Computed values

- copper aluminum gallium oxide (Cu2AlGaO4) [P2/c], 2 + 2 superlattice: HSE06 Ga–neighbour distance averaged over the 6 closest atoms 1.983 Å, Al–neighbour distance averaged over the 6 closest atoms 1.918 Å
- gallium orthovanadate [P2/c]: r2SCAN Ga–neighbour distance averaged over the 6 closest atoms 1.989 Å